DFT results

* orthorhombic Ag6BaPd6 [#71]: r2SCAN meta-GGA Drude plasma frequency 4.11 eV, rms electron group velocity at EF 5.91 ×10⁵ m/s, λ × ρ0 18.1 ×10⁻¹⁶ Ω m², smallest principal plasma frequency 3.68 eV, maximum plasma frequency 4.44 eV, ρ0λ along the best axis 15.4 ×10⁻¹⁶ Ω m²
* tetragonal In2ScTi [#123]: r2SCAN meta-GGA Drude plasma frequency 3.68 eV, rms electron group velocity at EF 6.37 ×10⁵ m/s, λ × ρ0 24.2 ×10⁻¹⁶ Ω m², smallest principal plasma frequency 1.75 eV, maximum plasma frequency 4.33 eV, ρ0λ along the best axis 18.1 ×10⁻¹⁶ Ω m²
* rhombohedral As3Sc8SiTe4 [#166]: r2SCAN meta-GGA Drude plasma frequency 3.48 eV, rms electron group velocity at EF 5.14 ×10⁵ m/s, λ × ρ0 21.5 ×10⁻¹⁶ Ω m², smallest principal plasma frequency 2.56 eV, maximum plasma frequency 3.86 eV, ρ0λ along the best axis 17.6 ×10⁻¹⁶ Ω m²
* TiCo4Ga5 [P4/mmm]: r2SCAN meta-GGA Drude plasma frequency 3.02 eV, rms electron group velocity at EF 3.10 ×10⁵ m/s, λ × ρ0 18.6 ×10⁻¹⁶ Ω m², smallest principal plasma frequency 2.99 eV, maximum plasma frequency 3.04 eV, ρ0λ along the best axis 18.1 ×10⁻¹⁶ Ω m²